Calculated properties

Q: What does HSE06 (relaxed in HSE06) give for one H₂O added to a-In-Zn-O (In:Zn = 2:1), either as a molecule or as 2 OH (remark: a learned potential made the glass; not checked against measurements, and a related check on crystals missed)?
A: The standard deviation over sites beside voids of the energy of two hydroxyls relative to the undissociated molecule is 0.40 eV.

Task: estimate the r2SCAN result for interstitial O next to a vacancy of Hf in HfSi [Pnma].
Answer: ΔV<sub>rel</sub>, 192-site supercell 2.8 Å3, distance from the point-defect atom to the closest silicon atom 1.74 angstrom, O defect to vacant-site-center distance 1.79 angstrom and Bader net charge of the oxygen atom forming the defect -1.52 e

Task: estimate the r2SCAN+rVV10 result for the band of the rock of CH3 bonded to N (the higher in wavenumber of 2 such; one mode per cell) at the reacting site after the step SiMe3(NMe2) → SiMe3* + NMe2* on clean InP(110) (cell area 1.5 nm²) (remark: the product may have lower forms).
Answer: weight of the assigned motion in the band 75 %

Q: What does RPBE//r2SCAN+rVV10 give for the reaction PH3(g) → PH2* + H* (dissociative adsorption; PH2 goes to the Ga atom and H to the As atom) at two bonded surface atoms (bare Ga and bare As) on clean GaAs(110), strained by +1.5% in its plane (1.39 nm² cell) (remark: r2SCAN+rVV10 missed its lab check on barriers)?
A: The activation energy with respect to the adsorbed reactant is 1.30 eV, the ΔE<sub>TS</sub> with reactants at infinite separation as reference is 1.10 eV and the activation energy of the reverse reaction is 1.11 eV.

Q: What does r2SCAN+rVV10 give for the etch step (*O)2Si(OH)2 + H2O(g) + H2O(g) → (*O)Si(OH)3 + *OH + H2O(g) (H2O breaking the Si-O back bond, with a second H2O as the proton's relay; once the site has reacted with 1 H2O) on a-SiO<sub>2</sub> slab carrying 1.4 free OH per nm² of surface (at the Si atom initially coordinated to four O atoms at 1.61, 1.63, 1.63 and 1.64 Å, breaking the 1.61 Å bond, 1.45 nm² supercell) (remark: one patch of a glass that a learned potential made; one site of one small amorphous model; the saddle may be that of another motion; the surface is metastable, as it has a lower form)?
A: The ΔZPE‡ (relative to the adsorbed state) is -0.01 eV and the zero-point energy correction to the TS energy with respect to the isolated reactants is 0.20 eV.

Task: estimate the PBEsol on HSE06 geometries result for Si on Hf's site next to Y on Hf's site in HfO2 [Pca21] (charge 0, spin 1/2, about C1 symmetry, nucleus: Si with 4 O at 1.67 to 1.71 Å, part of the defect, 2.77 Å from the atom with the most spin) (remark: a lower, rearranged state exists; the electron may be partly the host's own).
Answer: Voronoi spin population of the atom -0.001 electrons

Task: estimate the PBEsol on HSE06 geometries result for a substitutional Mn impurity at the Al site in wurtzite aluminium nitride (+2 charge state, spin-1, near-C_3v symmetry).
Answer: total spin-up minus spin-down population of the Al atoms 0.10 electrons, total spin-up minus spin-down population of the Mn atoms 1.76 electrons and total spin-up minus spin-down population of the N atoms 0.13 electrons

Q: What does r2SCAN+rVV10 give for the reaction Si-O + CH3OH → Si-OCH3 + H-O of one molecule with one Si-O bond in HfSiO<sub>4</sub> in the amorphous state (product structure from scission of a representative 1.62 Å bond in a 133° Si–O–Si bridge, target Si originally bound to 4 O, departing O to 2 Si) (remark: a learned potential made the glass; other bonds change too)?
A: The net Bader charge of the silicon atom under attack is 3.24 e, the leaving O Bader charge is -1.47 e, the Bader charge q of the O from the incoming molecule is -1.40 e and the net atomic charge of the transferred H from Bader analysis is 0.67 e.